Calculated properties

When Rb2HgGeO4 (space group I-4) is calculated with r2SCANh, the net moment is 0.00 μB per atom.
We ran a study of an altermagnet's splitting in HSE06 (with r2SCAN+U's k-mesh correction) on Li3MnFe2F12 (space group I4_1md) (remark: from a coarse k-mesh) and found that its mean altermagnetic splitting in HSE06 is 0.203 eV.
When Sc6ZnGa (space group Amm2) is calculated with r2SCAN, the energy of formation is -0.27 eV per atom.
When Hf2IrGe (space group Cmc2_1) is calculated with PBE, the density is 13.80 g/cm³, the energy above competing phases is 6 meV/atom, the cohesive energy is 6.78 eV/atom and the states at Fermi level is 0.41 per eV per atom.
We ran r2SCAN on Li2EuSiO4 (space group P3121) and found that its energy of formation is -2.86 eV per atom.
We ran HSE06 on Rb2PtH6 (space group Fm-3m) and found that its computed least direct gap is 5.08 eV.
We ran r2SCAN on V3Co2Ru4Be3 (space group P3m1) and found that its density is 8.46 g/cm³, its cohesive energy is 5.37 eV/atom and its states at Fermi level is 0.42 per eV per atom.
We ran HSE06 on KAuI3 (space group P2_1/c) and found that its computed band gap is 0.87 eV.
We ran r2SCAN on Sc2MgAl (space group Fm-3m) and found that its net moment is 0.00 μB per atom.
When SrPa2O6 (space group C2/c) is calculated with r2SCAN, the net moment is 0.00 μB per atom.
When orthorhombic BaF2 (space group Pnma) is calculated with PBE, the density is 5.22 g/cm³ and the cohesive energy is 5.25 eV/atom. Measurements on it find a density of 5.409 g/cm³ (orthorhombic). Measurements on BaF2 (Fm-3m) find a cohesive energy of 367.4 kcal/mol.
We ran r2SCAN+U on MnMo2O7 (space group Pnnm) and found that its largest atomic moment is 4.19 μB, its magnetisation is 0.00 T and its lead of parallel spins over the best other order is -3 meV per magnetic atom.
We ran r2SCAN+rVV10 on NaGaBr2Cl2 (space group Cmcm) and found that its net moment is 0.00 μB per atom.
When ZnPo (space group F-43m) is calculated with HSE06, the computed least direct gap is 0.47 eV.
When LaBiS3 (space group P2_1/m) is calculated with HSE06+D3, the computed band gap is 1.88 eV.
When NaNi2P2 (space group P4/mmm) is calculated with r2SCAN+rVV10, the largest atomic moment is 0.22 μB, the magnetisation is 0.08 T, the size of the spin polarisation at Fermi level is 24 % and the lead of parallel spins over the best other order is 7 meV per magnetic atom.